At the LDA level, VTe2 (vanadium ditelluride) (P6_3mc) shows a density of states N(E) averaged over approximately E_F ± 0.2 eV of 0.830 states/eV per atom, a spin polarization around the Fermi energy of 41.45 % and a max. atomic spin moment m_s of 1.204 μ_B. According to r2SCAN+rVV10, RuV7 (I4/mmm) has a density of states N(E) averaged over approximately E_F ± 0.2 eV of 1.067 states/eV per atom. According to r2SCAN, Pd3Ba2O5 (Cmmm) has a density of states N(E) averaged over approximately E_F ± 0.2 eV of 0.559 states/eV per atom. At the HISS level, Pt3Pd3Rh2 (C222) shows a density of states N(E) averaged over approximately E_F ± 0.2 eV of 0.855 states/eV per atom. At the GFN1-xTB (tight binding) level, NbS (niobium monosulfide) (I4_1md) (remark: doubtful: it relaxed to a cell whose proportions differ from the given one's by over 8%) shows a density of states N(E) averaged over approximately E_F ± 0.2 eV of 1.960 states/eV per atom, an average electron speed at the Fermi level of 1.284 10⁵ m/s, a C11 of 47.40 GPa, a C12 of 106.4 GPa, a C13 of 44.28 GPa and a C33 of 88.41 GPa. At the r2SCAN level, Co3MoSi4 (R3) ((0001) in-plane biaxial strain of +1%, no out-of-plane cell relaxation) shows a density of states N(E) averaged over approximately E_F ± 0.2 eV of 0.705 states/eV per atom, a strain energy per atom of 3.355 meV per atom and a mean biaxial stress (tension positive) of 4.357 GPa. At the r2SCAN+SOC level, Fe3As (P6_3/mmc) shows a density of states N(E) averaged over approximately E_F ± 0.2 eV of 0.474 states/eV per atom, a max. atomic spin moment m_s of 2.742 μ_B, a magnitude of the largest atomic orbital magnetic moment of 0.057 μ_B and an energy per atom referenced to the Pm-3m structure of 31.42 meV per atom. According to HSEsol, VNi3Se4 (P-42m) (+2% biaxial strain in the (001) plane) has a density of states N(E) averaged over approximately E_F ± 0.2 eV of 0.729 states/eV per atom, a strain energy per atom of 3.936 meV per atom and a mean biaxial stress (tension positive) of 1.567 GPa. According to BLYP, Al4Cr (I4/m) has a density of states N(E) averaged over approximately E_F ± 0.2 eV of 0.436 states/eV per atom, a spin polarization around the Fermi energy of -14.87 % and a max. atomic spin moment m_s of 0.471 μ_B. According to LDA, InAl3N2As2 (Cm) (at 3 GPa) has a density of states N(E) averaged over approximately E_F ± 0.2 eV of 0.059 states/eV per atom. At the LDA level, AlInScAg (Pmmm) shows a density of states N(E) averaged over approximately E_F ± 0.2 eV of 0.544 states/eV per atom and an average electron speed at the Fermi level of 6.004 10⁵ m/s. According to r2SCAN, SrPd5 (F-43m) has a density of states N(E) averaged over approximately E_F ± 0.2 eV of 0.754 states/eV per atom, a modulus of rigidity (Hill average) of 32.73 GPa, a Young's modulus (Voigt–Reuss–Hill average) of 89.86 GPa, a C11 of 155.2 GPa, a C12 of 98.93 GPa and a C44 of 36.20 GPa.